Simulation summary

r²SCAN+rVV10 run on monoclinic SnI4 (No. 14) finished: net magnetic moment = 0.00 μB per atom
r²SCAN run on monoclinic Ir2Sr3O7 (No. 13) finished: formation energy = -2.02 eV per atom
r²SCAN run on monoclinic InAu2Ag2(22-1) slab (No. 15) finished: work function = 4.52 eV
r²SCAN run on Sr2SiS4 (P21/m) finished: formation energy = -1.82 eV per atom